With RPBE, we obtain for interstitial C solute at the asymmetric 53° boundary with planes (12 -10 -2 3) and (-4 -6 10 13) in hcp Ru (number 64 of 123 candidate sites, most stable first, ranked by a machine-learned force field, solute areal density 0.77 nm⁻²) (remark: not checked against measurements) a segregation energy vs. lowest-energy bulk site in Ru (E_seg < 0: bound) of -0.31 eV.